Formula  System  Theory  Remark  Formation energy at the Fermi energy of the electrode, using the H2 molecule as the chemical potential reference [eV]
extra H atom at an interstitial site in a stack of monoclinic HfO2(010) between TiN(001) electrodes  3.1 angstrom beneath interface no. 1 within the electrode, 9.4×10¹³ per square centimetre  r²SCAN  one site in one model; not checked against measurements  2.35